At the PET-MAD-S 1.6 (machine-learned potential) level, the (11-20) surface of CuInSe2 (P3m1) (8.1 Å film) shows a surface energy per unit area of 0.3 J m-2.

At the SevenNet-0 (machine-learned potential) level, the point defect Cl$_{Br}$ in a sheet of Y$_{2}$C$_{2}$IBr (1 in 4) shows an energy of substitution of -0.4 eV.

At the PBE+D3(BJ) level, orthorhombic CrI$_{2}$ shows a magnetic moment per atom of 1.3 Bohr magnetons per atom.

At the PBEsol level, MgZnCd4O6 (Cm) shows a ΔH$_{f}$ of -1.4 eV atom⁻¹.